Computed values

[r2SCAN+rVV10] triclinic C14H19NO5 [P1]: ΔE(VB1–VB2) = 0.12 eV
[r2SCAN+U shifted to the HSE06 gap] KNaUF6 [P-3]: long-wavelength index of refraction = 1.52, clamped-ion dielectric permittivity ε(∞) = 2.30, RI at 589 nm = 1.53, static electronic birefringence = 0.018, Δn at 589 nm = 0.019, Abbe number = 72
[HSE] monoclinic BiNiIn2S6 [P2_1/m]: max abs(m) in Ni atomic spheres = 0.96 μB
[r²SCAN] monoclinic La3Rh2Zn4 [C2/m]: lanthanum 5d density of states at the Fermi energy per eV per lanthanum atom = 0.96, lanthanum 4f density of states at the Fermi energy per eV per lanthanum atom = 0.11, rhodium 4d density of states at the Fermi energy per eV per rhodium atom = 0.33, zinc 3d density of states at the Fermi energy per eV per zinc atom = 0.009
[r2SCAN+U] tetragonal BaCr4Sb2O12 [I4/m]: E_hull = 0.0 meV atom⁻¹, ρ_calc = 5.61 g/cc, SOC-corrected formation energy = -2.298 eV per atom
[r²SCAN] C14 Laves phase SmRe2: ρλ product along the least favorable axis = 15.7 ×10⁻¹⁶ Ω m²
[r2SCAN+rVV10] monoclinic RhSnS3 [P2_1/m]: rhodium 4d density of states at the Fermi energy per eV per rhodium atom = 0.36, tin 5s density of states at the Fermi energy per eV per tin atom = 0.31, tin 5p density of states at the Fermi energy per eV per tin atom = 0.19, sulfur 3p density of states at the Fermi energy per eV per sulfur atom = 0.28
[r²SCAN] monoclinic Sc5ZrN4 [C2/m]: average Sc Bader charge = 1.21 e, average Zr Bader charge = 1.99 e, average N Bader charge = -2.01 e
[r2SCAN+U] monoclinic Cs2SrV3F12 [C2/m]: net spin moment = 0.4 Bohr magnetons per atom
[r²SCAN] tetragonal LuHfH4 [P4/mmm]: cell volume per atom = 9 A^3/atom
[r2SCAN+U] monoclinic Rb2NaNpBr6 [P2_1/c]: cell volume per atom = 36 A^3/atom
[r2SCAN+rVV10] monoclinic Rb2PmHoS4 [P2/m]: CBM effective mass = 0.57 m₀
[HSE] triclinic C8H8BrNO4S [P-1]: calculated VBM–CBM gap = 4.7 eV
[r2SCAN+U] triclinic Rb2CuCr4O14·2H2O [P-1]: calculated VBM–CBM gap = 2.5 eV
[r²SCAN] monoclinic Eu5Pt2 [C2/c]: elastic constant C11 = 52.3 GPa, elastic constant C12 = 23.3 GPa, elastic constant C13 = 28.1 GPa, elastic constant C22 = 48.5 GPa, elastic constant C23 = 29.3 GPa, elastic constant C33 = 61.6 GPa
[r²SCAN] hexagonal SrRh3Ga2 [P6/mmm]: K0 = 134 GPa